Calculated properties

Q: What does revM11 give for triclinic Se3S5 [P1]?
A: The computed band-gap energy is 6.60 eV.

Q: What does HSE06 hybrid DFT give for a tetragonal Mn2LaGeSi(1 0 0) slab [I4mm] (t_film = 4.0 Å)?
A: The computed band-gap energy is 0.00 eV.

Q: What does HSE06 hybrid DFT give for monoclinic Ca2Sr4SSe3Te2 [C2/m]?
A: The computed band-gap energy is 2.65 eV.

Task: estimate the r2SCAN meta-GGA result for the (100) surface of Co2Cu5 [Immm] (3.7 Å film).
Answer: computed band-gap energy 0.00 eV